* RbBiPo<sub>2</sub> (R-3m, rhombohedral): r2SCAN+rVV10 E<sub>form</sub> -0.56 eV/atom
* Ba4GaAs4 (P42/nmc): r2SCAN+rVV10 E<sub>form</sub> -1.19 eV/atom
* HfGe<sub>2</sub>F<sub>8</sub> (C2/m, monoclinic): r2SCAN+rVV10 E<sub>form</sub> -3.01 eV/atom
* HfZr<sub>2</sub>Fe<sub>4</sub>As<sub>4</sub> (Pm, monoclinic): r²SCAN E<sub>form</sub> -0.62 eV/atom
* PdPtAu2 (R3m): r²SCAN E<sub>form</sub> -0.01 eV/atom
* La<sub>12</sub>YAl<sub>3</sub> (P4/mmm, tetragonal): r²SCAN E<sub>form</sub> -0.14 eV/atom
* alpha-EuB<sub>2</sub>O<sub>4</sub>: r²SCAN E<sub>form</sub> -2.87 eV/atom
* Mg<sub>2</sub>PdBi<sub>2</sub> (Ibam, orthorhombic): r²SCAN E<sub>form</sub> -0.34 eV/atom
* MgRh2Sn (P4/mmm): r²SCAN E<sub>form</sub> -0.64 eV/atom
* CoP<sub>4</sub>O<sub>11</sub> (P2<sub>1</sub>/c, monoclinic): r2SCAN+U E<sub>form</sub> -2.24 eV/atom
* Cs<sub>5</sub>PTe (P4/mmm, tetragonal): r2SCAN+rVV10 E<sub>form</sub> -0.75 eV/atom
* Zr<sub>2</sub>Mn<sub>3</sub>Si (P6<sub>3</sub>/mmc, hexagonal): r²SCAN E<sub>form</sub> -0.40 eV/atom
* TiVCP (P-3m1, trigonal): r²SCAN E<sub>form</sub> -0.97 eV/atom
* C<sub>14</sub>H<sub>14</sub>Br<sub>4</sub>O<sub>5</sub> (P-1, triclinic): r2SCAN+rVV10 E<sub>form</sub> -0.30 eV/atom
* Sc<sub>2</sub>Rh<sub>3</sub>Au<sub>3</sub> (Pmmm, orthorhombic): r²SCAN E<sub>form</sub> -0.71 eV/atom
* BaAlH<sub>4</sub>I (C2/m, monoclinic): r²SCAN E<sub>form</sub> -0.66 eV/atom